WB(001) [I4$_1$/amd]/Cu$_2$CdGeTe$_4$(001) [I$\bar{4}$2m] stack by r2SCAN+rVV10 → d$_{min}$ (film–substrate) 2.20 angstrom, dipole potential step across the interface 0.192 eV
CuMnAs(001) [P4/nmm]/LiAlSi(100) [F$\bar{4}$3m] stack by r2SCAN+rVV10 → d$_{min}$ (film–substrate) 2.36 angstrom, dipole potential step across the interface -0.0239 eV
I4/mmm NbGa3(101) on P3121 GeO2(10-11) by r2SCAN+rVV10 → d$_{min}$ (film–substrate) 1.90 angstrom
Al(110) [Fm$\bar{3}$m]/InSe(0001) [R3m] stack by r2SCAN+rVV10 → d$_{min}$ (film–substrate) 2.88 angstrom, dipole potential step across the interface -0.0902 eV